the gas-phase dissociative electron attachment e⁻ + Te(iPr)F → Te(iPr)⁻ + F; ωB97M-V//ωB97X-D3(BJ) (remark: not checked against measurements); thermochemical onset at 0 K: 1.85 eV
Si(100)-(2×1), with one H on each dimer atom, band of the scissor of CH2 bonded to C and Si (one mode per cell) at the reacting site after the step Si-H* + Si(nPr)Cl3 → Si-Si(nPr)Cl2* + HCl, 1.2 nm² cell; r²SCAN+rVV10 (remark: not checked against measurements; this method's intensities are noisy on Si and Ge, and weak ones by twofold or more; the product may have lower forms); out-of-plane IR intensity per cell: 2.0 km/mol
amorphous InGaZnO4 of low density (4.75 g/cm³), O atom (bonded to 2 In and 1 Ga; 3.83 Å from the defect) at interstitial H (charge +1; as a hydroxyl; nearest metals Ga at 2.4 Å, Zn at 2.6 Å, Ga at 3.2 Å, In at 3.2 Å and Ga at 3.4 Å); DFT-r2SCAN (remark: such values missed their lab check; a learned potential made the glass; includes a lasting rearrangement of the glass); C_Q(¹⁷O): 3.88 MHz; asymmetry parameter η of the electric field gradient tensor: 0.46
α-cristobalite SiO2(101) with 4.9 single silanols per nm², C atom (in C9H17N2Zr; bonded to H, 2 C and Zr; one of 5 alike) of the adsorbed product of the step O-H* + ZrCp(NMe2)3 → O-Zr(C5H5)(NMe2)2* + HNMe2, coverage 0.61 per nm²; r²SCAN+rVV10 (remark: the product may have lower forms); length of the C–H bond: 1.08 Å; smallest bonded C–C distance: 1.41 Å; length of the longest carbon–carbon bond: 1.42 Å; length of the C–Zr bond: 2.53 Å; z − z(top heavy atom of the adsorbate-free surface): 2.8 Å